Computed values

Crystal	Symmetry	System	Functional	Remark	Energy per atom referenced to the C2-ordered phase with 67% unlike pairs [meV per atom]
LiRbH2Br2Cl2	P1	-	TPSSh	doubtful: it includes the strain energy of another functional's geometry	2.303
Mg2SiGeP2As2	P1	P1 ordered phase, 58% dissimilar pairs	optB86b-vdW	doubtful: it includes the strain energy of another functional's geometry	-0.476